crystal, space group, functional, result
PbGe₅, P6₃mc, DFT-HSE06, density of states within about 0.4 eV of the Fermi energy 0.115 states/eV per atom
Ti3MnAu8, Immm, DFT-r2SCAN, density of states within about 0.4 eV of the Fermi energy 0.432 states/eV per atom; spin polarization near the Fermi level 27.98 %; maximum zone-centre vibrational frequency of the computational cell 236.3 cm⁻¹; largest atomic spin magnetic moment 4.377 μ_B; alloy formation enthalpy from the I4/mmm parent compounds MnAu₂ and TiAu₂ -4.578 meV atom⁻¹